First-principles data

| Formula | Space group | Theory | Result | measured |
|---|---|---|---|---|
| monoclinic Ca2VO3 | C2/m, no. 12 | r2SCAN+U | mass density 4.03 g/cm^3; formation energy with respect to competing phases 35 meV atom⁻¹ | - |
| monoclinic La2GaN3 | C2/c, no. 15 | r2SCAN+rVV10 | mass density 6.99 g/cm^3; formation energy with respect to competing phases -33 meV atom⁻¹; atomisation energy per atom 5.65 eV per atom | La2GaN3 (phase not stated): density 6.97 g/cm³ (167 K, calculated from X-ray cell) |